With mTASK, we obtain for IrRh<sub>8</sub> (space group I4/mmm, No. 139) a computed band gap E<sub>g</sub> of 0.00 eV.
With mBEEF, we obtain for v<sub>As</sub><sup>0</sup> (site 2 of 3) in ordered InAs<sub>0.875</sub>Sb<sub>0.125</sub> (space group I-42m, No. 121) (32-atom cell, from the pure elements) (remark: doubtful: it includes the strain energy of another functional's geometry) a formation enthalpy of 2.83 eV.
Calculations on v<sub>Pt</sub><sup>0</sup> (site 1 of 4) in Ta<sub>2</sub>Pt<sub>9</sub>Ag (space group P4/mmm, No. 123) (24-atom cell) with DFT (r2SCAN) yield a mean outward relaxation of the nearest neighbours around the defect of -0.002 angstrom and a displacement d<sub>max</sub> of the most displaced host atom of 0.032 angstrom.
Calculations on La<sub>Dy</sub> in RbDyO<sub>2</sub> (space group R-3m, No. 166) (1 in 7) with DFT-PBEsol yield a lattice parameter a of 3.497 angstrom, a cell length c of 19.34 angstrom, an average bond length at the dopant site (6 nearest neighbors) of 2.416 angstrom and a relative change in volume per atom of 2.177 %.
Calculations on SrCoGe<sub>2</sub>O<sub>6</sub> (space group C2/c, No. 15) with r²SCAN+rVV10 yield a magnetization M of 0.30 μB/atom.
Calculations on Be<sub>2</sub>HgZnS<sub>4</sub> (space group Cm, No. 8) with r²SCAN-L (remark: doubtful: it includes the strain energy of another functional's geometry) yield a formation enthalpy of -0.76 eV atom⁻¹.
With optB88-vdW, we obtain for Zn3Cd3B2P2O14 (space group P1) (remark: doubtful: it includes the strain energy of another functional's geometry) a mixing enthalpy with respect to Cm Zn<sub>3</sub>BPO<sub>7</sub> and Cm Cd<sub>3</sub>BPO<sub>7</sub> of 0.085 meV per atom.
Calculations on GaMg<sub>3</sub> (space group Pm-3m, No. 221) with DFT (r2SCAN) yield a lattice parameter a of 4.303 angstrom, a density of 2.973 g/cm³, a ⟨d<sub>NN</sub>⟩ of 3.043 angstrom and an average distance from Mg to its 12 nearest neighbors of 3.043 angstrom.
With r²SCAN+rVV10, we obtain for Cu<sub>Cd</sub> in ordered Mg<sub>0.75</sub>Cd<sub>0.25</sub>Se (space group P-43m, No. 215) (1 in 8) a net μ<sub>spin</sub> per cell of 1 μB and a largest on-site spin moment of 0.385 μB.
With WC, we obtain for corundum-type diindium trioxide (space group R-3c, No. 167) a formation enthalpy of -1.64 eV atom⁻¹. In the lab, it shows a formation enthalpy of -925.92 kJ/mol (α, 298 K).
Calculations on a (11-20) slab of CaCu<sub>2</sub>As<sub>2</sub> (space group P-3m1, No. 164) (8.0 Å film) with hybrid DFT (HSE06) (remark: doubtful: it includes the strain energy of another functional's geometry) yield a specific surface energy of 0.69 J/m^2.
Calculations on a (100) slab of Ba<sub>2</sub>CrO<sub>3</sub>F (space group P4/nmm, No. 129) (7.9 Å film) with hybrid DFT (HSE06) yield an electron affinity (EA) of 1.09 eV.